{"compound": "Na2GeBr3Cl", "space_group": "#38", "method": "HISS", "calculated E_gap [eV]": 3.90}
{"compound": "SnPb2S2I2", "space_group": "C2/m", "method": "RPA@r2SCAN", "energy relative to the composition-weighted average of Pb3S2I2 and Sn3S2I2 in their C2/m forms [meV/atom]": 9.917}
{"compound": "TiMoAgAl", "space_group": "#47", "method": "LDA", "remark": "doubtful: it includes the strain energy of another functional's geometry", "heat of formation [eV atom⁻¹]": -0.17}
{"compound": "InGaTe2", "space_group": "#8", "method": "rev-vdW-DF2", "heat of formation [eV atom⁻¹]": -0.26}
{"compound": "PbF4", "space_group": "I4/mmm", "system": "+1% biaxial strain in the (001) plane", "method": "rev-vdW-DF2", "E_strained − E_unstrained [meV/atom]": 1.845, "mean biaxial stress (tension positive) [GPa]": 2.043}
{"compound": "B6SbP5", "space_group": "#157", "method": "r2SCAN+D3(BJ)", "mean atomic volume [Å3/atom]": 12.4}
{"compound": "CdCN2", "space_group": "#122", "system": "-0.75% equibiaxial strain in (100)", "method": "HSE06", "remark": "without LO-TO splitting", "ω_max(Γ) [cm^-1]": 2103}
{"compound": "Cd2HgS2Se", "space_group": "#1", "method": "PBEsol", "calculated E_gap [eV]": 0.57}
{"compound": "Li4CaP2", "space_group": "#166", "method": "r2SCAN", "heat of formation [eV atom⁻¹]": -0.98}
{"compound": "Ge2Si", "space_group": "Imm2", "method": "PBEsol", "calculated E_gap [eV]": 0.44}
{"compound": "AuCu3", "space_group": "#47", "method": "PBEsol", "density of states N(E) averaged over approximately EF ± 0.2 eV [states/eV per atom]": 0.293, "average band velocity magnitude at EF [10⁵ m/s]": 9.266, "polycrystalline shear modulus in the Voigt-Reuss-Hill approximation [GPa]": 48.25, "polycrystalline Young's modulus (Hill) [GPa]": 132.2, "free-carrier plasma energy averaged over all directions [eV]": 7.781, "product of resistivity and electron mean free path, averaged over directions [10⁻¹⁶ Ω m²]": 8.415, "measured": "AuCu3 (fcc, Fm-3m): Young's modulus 114.74 GPa (polycrystal)"}
{"compound": "monoclinic NiP2", "space_group": "C2/c", "method": "PBEsol", "remark": "without LO-TO splitting", "ω_max(Γ) [cm^-1]": 461}